With r2SCAN+rVV10, we obtain for InMe3 adsorbed on bare WC(0001), ending in W (coverage 1.14 per nm², reacted: split into InCH3 (on W) and 2 × CH3 (on W), 2 In-C bonds opened) a shortest bond length between an In atom of the adsorbate and an W atom of the surface of 2.64 Å, a shortest bond length between an C atom of the adsorbate and an W atom of the surface of 2.32 Å and a shortest bond length between an H atom of the adsorbate and an W atom of the surface of 2.17 Å.